When a neutral N interstitial in La2Pt4GeSi3 (space group P-4m2) (30-atom cell, from the pure elements) is calculated with optB88-vdW (remark: doubtful: it includes the strain energy of another functional's geometry), the formation energy is 0.5 eV. When a neutral vacancy on the Ti sublattice (V$_{\mathrm{Ti}}$) in SnIr$_{2}$Ti$_{2}$ (space group P4/mbm, #127) (vs. pure elements, 30 atoms/cell) is calculated with HSE06 (remark: doubtful: it includes the strain energy of another functional's geometry), the formation energy is 4.6 eV.